Calculated properties

RPBE//rev-vdW-DF2 gives the HCOOH + Br → HCOO + HBr reaction with all species adsorbed on Mo(321) (remark: not checked against measurements) an energy of reaction with all species adsorbed separately of 1.29 eV. scalar-relativistic ωB97M-V gives a single gas-phase pair of neutral Si and Pt atoms (lowest-energy electronic solution found, head-on encounter, energy as ECM) (remark: not checked against measurements) a distance of closest approach r0 at E = 1000 eV of 0.574 angstrom and a distance of closest approach r0 at E = 3000 eV of 0.402 angstrom. r²SCAN predicts that a Ga atom (bonded to 4 O; 3.55 Å from the defect) at an O vacancy holding two H (charge +2; as one H on metal and a hydroxyl; the missing O was bonded to 2 In and 2 Zn; nearest metals In at 2.0 Å, In at 2.2 Å, Zn at 2.2 Å, Zn at 2.3 Å and Ga at 3.4 Å) in low-density a-InGaZnO4 (ρ = 5.24 g/cm³) (remark: not checked against measurements; a learned potential made the glass; without the cell's charged background, about 0.2 eV higher per unit of positive charge; with the core hole its sign may differ) has a Ga 1s XPS binding energy shift (initial-state approximation) referenced to the mean of all Ga sites in the defect-free film of 0.26 eV and a Ga 1s BE shift (initial state only, same atom, defective minus pristine) of 0.21 eV. rev-vdW-DF2 predicts that the reaction MoO(OH)* + H* → MoO* + H2O* on Si-terminated Mo5Si3(110) (remark: this method puts whole depositions too far uphill) has an energy of reaction with all species adsorbed separately of 1.29 eV. GGA-PBEsol predicts that randomly placed B atoms on Si sites in CoSi2 (Fm-3m) (2.9 per 100 lattice sites, or 4% of the Si sites) has a typical B–B nearest-neighbor distance of 4.16 angstrom, a typical separation of B from its nearest Co neighbour of 2.00 angstrom, a typical separation of B from its nearest Si neighbour of 2.28 angstrom, a typical Co–Co nearest-neighbor distance of 3.63 angstrom, a typical separation of Co from its nearest Si neighbour of 2.27 angstrom and a typical Si–Si nearest-neighbor distance of 2.57 angstrom. r²SCAN+rVV10 gives monoclinic (P21/c) Hf0.5Zr0.5O2 with Sc on 3.12% of the cation sites and P on 3.12% of the cation sites (stress-free, one quasi-random Hf15Zr15ScPO64 cell) a monoclinic angle β of 98.8 deg and a V per cation of 34.77 Å^3. r²SCAN+rVV10 gives acetone adsorbed on bare NiSi(010), in the setting Pnma, whose b is the shortest axis (coverage 0.89 per nm², intact) (remark: the thin slab distorts; the surface is metastable, as it has a lower form) a shortest C-Si bond length between adsorbate and surface of 2.00 angstrom, a shortest O-Si bond length between adsorbate and surface of 1.66 angstrom, a largest Δd(C-O) on adsorption of 0.244 angstrom and a largest Δd(C-C) on adsorption of 0.012 angstrom. r²SCAN+rVV10//rev-vdW-DF2 gives SiH3I* on the Si-terminated RhSi(011) surface (MnP structure type, axes b < a < c) (remark: the same calculation in rev-vdW-DF2 missed its lab check on binding energies; a pose with a barely broken bond is lower; some starts fell apart, so it may be short-lived) a harmonic ΔG_ads at 200 °C, 10 Pa of 0.28 eV, a harmonic ΔG_ads at 300 °C, 10 Pa of 0.53 eV and a harmonic ΔG_ads at 400 °C, 10 Pa of 0.79 eV.